{"compound": "orthorhombic Sr₂Na₃SbO₆", "space_group": "Fddd, #70", "method": "PBE0", "magnetization M [Bohr magnetons per atom]": 0.00}
{"compound": "MnAsO4·H2O", "space_group": "C2/c", "method": "r²SCAN+U", "magnetization M [Bohr magnetons per atom]": 0.00}
{"compound": "tetragonal Ag₄SiO₄", "space_group": "P4₂/n, #86", "method": "HSEsol", "magnetization M [Bohr magnetons per atom]": 0.00}
{"compound": "tetragonal Ir₄TaMg₃", "space_group": "P4/mmm, #123", "method": "r²SCAN", "magnetization M [Bohr magnetons per atom]": 0.00}
{"compound": "orthorhombic CuHfSi", "space_group": "Pnma, #62", "method": "r²SCAN", "magnetization M [Bohr magnetons per atom]": 0.00}
{"compound": "hexagonal ZrHf₂InN₂", "space_group": "P6₃/mmc, #194", "method": "r²SCAN", "magnetization M [Bohr magnetons per atom]": 0.00}
{"compound": "rhombohedral LiNO₃", "space_group": "R3̄c, #167", "method": "rev-vdW-DF2", "magnetization M [Bohr magnetons per atom]": 0.00}
{"compound": "stillwellite-type BaBPO₅", "method": "PBE0", "magnetization M [Bohr magnetons per atom]": 0.00}
{"compound": "rhombohedral BeK₄P₂", "space_group": "R3̄m, #166", "method": "HSE06+D3", "magnetization M [Bohr magnetons per atom]": 0.00}
{"compound": "tetragonal Ga₄Au₄Ba", "space_group": "P4₂/nmc, #137", "method": "r²SCAN", "magnetization M [Bohr magnetons per atom]": 0.00}
{"compound": "K2NiF4-type Ca₂SiO₄", "method": "r²SCAN", "magnetization M [Bohr magnetons per atom]": 0.00}
{"compound": "KTiIO6", "space_group": "P312", "method": "HSE", "magnetization M [Bohr magnetons per atom]": 0.00}
{"compound": "tetragonal BeHg₂MgO₄", "space_group": "I4̄2m, #121", "method": "r²SCAN", "magnetization M [Bohr magnetons per atom]": 0.00}
{"compound": "monoclinic ReNa₂Br₆", "space_group": "P2₁/c, #14", "method": "r²SCAN+rVV10", "magnetization M [Bohr magnetons per atom]": 0.00}
{"compound": "garnet-type Ga₂Ca₃Ge₃O₁₂", "method": "r²SCANh", "magnetization M [Bohr magnetons per atom]": 0.00}
{"compound": "trigonal Nb₂Mn₂Zn₂O₉", "space_group": "P3̄c1, #165", "method": "r²SCAN", "magnetization M [Bohr magnetons per atom]": 0.00}
{"compound": "cubic Zr₃GaN₄", "space_group": "Pm3̄m, #221", "method": "r²SCAN", "magnetization M [Bohr magnetons per atom]": 0.00}
{"compound": "orthorhombic Sn₃Ba₇O₂", "space_group": "Cmmm, #65", "method": "r²SCAN", "magnetization M [Bohr magnetons per atom]": 0.00}
{"compound": "tetragonal Sn₅SbTe₄", "space_group": "I4/mmm, #139", "method": "r²SCAN", "magnetization M [Bohr magnetons per atom]": 0.00}
{"compound": "Zn3TeS2", "space_group": "Fdd2", "method": "r²SCAN+rVV10", "magnetization M [Bohr magnetons per atom]": 0.00}
{"compound": "TiSb12O20", "space_group": "I23", "method": "r²SCAN", "magnetization M [Bohr magnetons per atom]": 0.00}
{"compound": "orthorhombic CdY₄S₂", "space_group": "Cmcm, #63", "method": "r²SCAN", "magnetization M [Bohr magnetons per atom]": 0.00}
{"compound": "rhombohedral K₁₂Rb₂Se₇", "space_group": "R3̄, #148", "method": "r²SCAN", "magnetization M [Bohr magnetons per atom]": 0.00}
{"compound": "cubic Be₄NiLi", "space_group": "F4̄3m, #216", "method": "r²SCAN", "magnetization M [Bohr magnetons per atom]": 0.00}
{"compound": "cubic HgCs₂AsBr₆", "space_group": "Fm3̄m, #225", "method": "r²SCAN+rVV10", "magnetization M [Bohr magnetons per atom]": 0.00}
{"compound": "PbSbO2Cl", "space_group": "I4mm", "method": "HSE06+D3", "magnetization M [Bohr magnetons per atom]": 0.00}
{"compound": "triclinic MoVFeO₇", "space_group": "P1̄, #2", "method": "r²SCAN+U+rVV10", "magnetization M [Bohr magnetons per atom]": 0.00}
{"compound": "monoclinic Zr₂Te₃S₃", "space_group": "Pm, #6", "method": "r²SCAN+rVV10", "magnetization M [Bohr magnetons per atom]": 0.00}
{"compound": "orthorhombic Li₂B₃O₄F₃", "space_group": "P2₁2₁2₁, #19", "method": "r²SCAN+rVV10", "magnetization M [Bohr magnetons per atom]": 0.00}
{"compound": "La3NiGa10", "space_group": "Immm", "method": "r²SCAN+rVV10", "magnetization M [Bohr magnetons per atom]": 0.00}
{"compound": "monoclinic PdRhSr₄", "space_group": "C2/c, #15", "method": "r²SCAN", "magnetization M [Bohr magnetons per atom]": 0.00}
{"compound": "sillenite Bi₁₂O₂₀P", "method": "r²SCAN", "magnetization M [Bohr magnetons per atom]": 0.00}